| compound | case | functional | remark | result |
|---|---|---|---|---|
| In-Sb bond-breaking step in wet etching of InSb (modeled by the In(OH)₂(H₂O)-SbH₂ cluster) by liquid water | 3 further explicit waters, in pure water, hydrolysis | r2SCAN-D4/SMD//B3LYP-D4 | this method missed its lab check; B3LYP-D4 and ωB97M-V disagree, so the saddle may be misplaced; the metal has fewer neighbors than in many solids, so may react far more easily than its film; the metal may hold too few waters; ωB97M-V's barriers on metals are below measured ones | log10 of the pseudo-first-order Eyring rate constant per bond in s⁻¹ at 25 °C in pure water -7.4 |
| aqueous SiH(NH₂)₂-NHSiH₃ + H2O reaction assisted by H₃PO₄ (Si–N cleavage, cluster model of hydrogen-rich nitride or polysilazane) | 3 further explicit waters, etchant at 1 mol/L, associative path | PBE0-D3(BJ)/SMD//B3LYP-D4 | this method missed its lab check; the change with temperature is unreliable; probably overstates the barrier, as another protonated group would leave first; another of the molecules may react from a side branch more easily; ωB97M-V's Si-N barriers are far below those from measured etch rates | log10(k_Eyring/s⁻¹) per bond at 80 °C with 1 mol/L etchant 5.4; log10(k_Eyring/s⁻¹) per bond at 160 °C with 1 mol/L etchant 6.5 |
| aqueous-phase scission of the aluminum–nitrogen bond in Al(NH₂)₂(NH₃)-NHAl(NH₂)₂(NH₃) (a molecular model for AlN) by the OH⁻ ion | 3 further explicit waters, etchant at 1 mol/L, hydrolysis | ωB97M-V/C-PCM//B3LYP-D4 | this method missed its lab check; the change with temperature is unreliable; a structure keeps a stray imaginary mode; the metal has fewer neighbors than in many solids, so may react far more easily than its film; the metal may hold too few waters; ωB97M-V's barriers on metals are below measured ones; forms with a further bridge, which can be much lower, were left out | log10(k_Eyring/s⁻¹) per bond at 80 °C with 1 mol/L etchant 7.5 |
| bond-cleaving attack of HF, accompanied by H₃PO₄, on the Si–N bond of the Si3N4 cluster model Si(NH₂)₂(OH)-NH₂ in water | 3 further explicit waters, etchant at 1 mol/L, its parts already together, associative path | r2SCAN-D4/SMD//B3LYP-D4 | this method missed its lab check; the change with temperature is unreliable; ωB97M-V's Si-N barriers are far below those from measured etch rates | decadic logarithm of the Eyring–Polanyi rate per bond in s⁻¹ at 80 °C with the pre-formed etchant complex at 1 mol dm⁻³ 6.7; decadic logarithm of the Eyring–Polanyi rate per bond in s⁻¹ at 160 °C with the pre-formed etchant complex at 1 mol dm⁻³ 8.0 |
| the aqueous oxidation of the Si-C bond of Si(OH)F2-CH2SiH3 (a cluster model of SiC or SiCO) by HO2⁻ | 3 further explicit waters, etchant at 1 mol/L, multistep oxidation | LC-ωPBE-D3(BJ)/SMD//B3LYP-D4 | this method missed its lab check; the change with temperature is unreliable; B3LYP-D4 and ωB97M-V disagree, so the saddle may be misplaced | log10(k_Eyring/s⁻¹) per bond at 80 °C with 1 mol/L etchant -9.0 |
| the aqueous cleavage of the Si-O bond of Si(CH2CH2CF3)(CH3)2-OSiH3 (a cluster model of a silylated oxide or low-k film) by HF2⁻ | 3 further explicit waters, etchant at 1 mol/L, associative path | PBE0-D3(BJ)/SMD//B3LYP-D4 | this method missed its lab check; the change with temperature is unreliable | log10(k_Eyring/s⁻¹) per bond at 80 °C with 1 mol/L etchant -2.6 |
| B-O bond-breaking reaction in wet etching of borosilicate glass (modeled as a B(OH)₂-OSi(OH)₃ cluster) by aqueous H₃PO₄ | 6 further explicit waters, etchant at 1 mol/L, associative path | r2SCAN-D4/SMD//B3LYP-D4 | this method missed its lab check; the change with temperature is unreliable | log10(k_Eyring/s⁻¹) per bond at 80 °C with 1 mol/L etchant 3.5; log10(k_Eyring/s⁻¹) per bond at 160 °C with 1 mol/L etchant 3.3 |
| aqueous Ta-O scission with H₃PO₄ as the etching species (TaO(OH)₂-OTaO(OH)₂ cluster for Ta₂O₅) | 2 further explicit waters, etchant at 1 mol/L, a path on which the metal first binds the new group | LC-ωPBE-D3(BJ)/SMD//B3LYP-D4 | this method missed its lab check; the change with temperature is unreliable; a lower path may exist; the metal has fewer neighbors than in many solids, so may react far more easily than its film; the metal may hold too few waters; ωB97M-V's barriers on metals are below measured ones; forms with a further bridge, which can be much lower, were left out | log10(k_Eyring/s⁻¹) per bond at 80 °C with 1 mol/L etchant 2.3; log10(k_Eyring/s⁻¹) per bond at 160 °C with 1 mol/L etchant 4.3 |